Simulation summary

formula, symmetry, case, functional, remark, result
palladium silicide (PdSi), No. 62, Si-rich by 0.2 at.%, r2SCAN + transition-state theory with r2SCAN vibrations, this method missed its lab check on diffusion in compounds; a lower path may exist, Arrhenius activation energy at 300 °C of the net-transport (not tracer) diffusivity of Pd (along b) 1.19 eV; log10 of the net-transport (not tracer) diffusivity of Pd in cm²/s at 100 °C (along b) -22.8; log10 of the net-transport (not tracer) diffusivity of Pd in cm²/s at 300 °C (along b) -17.2; log10 of the net-transport (not tracer) diffusivity of Pd in cm²/s at 400 °C (along b) -15.6; prefactor of the net-transport (not tracer) diffusivity of Pd (along b) 2e-07 cm²/s; activation volume of the net-transport (not tracer) diffusivity of Pd (along b) 0.66 atomic volumes
intermetallic Pd₂Al₃, No. 164, at stoichiometry, PBEsol + transition-state theory with r2SCAN vibrations, the same calculation in r2SCAN missed its lab check on diffusion in compounds; a lower path may exist, Arrhenius activation energy at 300 °C of the net-transport (not tracer) diffusivity of Pd (along c) 3.35 eV; log10 of the net-transport (not tracer) diffusivity of Pd in cm²/s at 100 °C (along c) -45.1; log10 of the net-transport (not tracer) diffusivity of Pd in cm²/s at 300 °C (along c) -29.3; log10 of the net-transport (not tracer) diffusivity of Pd in cm²/s at 400 °C (along c) -25.0
palladium silicide (Pd₂Si), No. 189, at stoichiometry, r2SCAN + transition-state theory with r2SCAN vibrations, "this method missed its lab check on diffusion in compounds; the crystal distorts easily, so it may depend on the cell; a lower path may exist", Arrhenius activation energy at 300 °C of the net-transport (not tracer) diffusivity of Pd (in the basal plane) 0.95 eV; activation volume of the net-transport (not tracer) diffusivity of Pd (in the basal plane) 0.44 atomic volumes